| compound | symmetry | functional | energy of mixing from HfFe5 and HfNi5 in the F-43m structure [meV/atom] | Poisson's ratio (Hill average) | longitudinal speed of sound in a polycrystal [km/s] | transverse speed of sound in a polycrystal [km/s] | elastic Debye temperature [K] |
|---|---|---|---|---|---|---|---|
| HfFe4Ni | F-43m | PET-OMat-S (machine-learned potential) | 44.79 | 0.281 | 4.987 | 2.753 | 391.6 |